compound	symmetry	case	theory	result
LiVN2	Pna21	-	Boltzmann equation in r2SCAN	share of the lattice thermal conductivity that is tunnelling between modes at 300 K by the Boltzmann equation in r2SCAN 2.39 %; ratio of the best direction's lattice thermal conductivity to the worst's at 300 K by the Boltzmann equation in r2SCAN 1.12; lattice thermal conductivity in its worst direction at 300 K by the Boltzmann equation in r2SCAN 13.86 W/(m K); mean width of the phonons, as a share of their frequency, at 300 K by the Boltzmann equation in r2SCAN 1.23 %; mean lattice thermal conductivity in r2SCAN at 300 K 14.79 W/(m K)
Hf6NiSn2	P-62m	-	r2SCAN meta-GGA	shear modulus 69 GPa; Young's modulus 175 GPa
Zr2Be2Tl	P4/mbm	(211) face	r2SCAN meta-GGA	work function 4.12 eV
Tl3AsS3	Cm	(20-1) face	r2SCAN+rVV10	surface energy 0.18 J/m2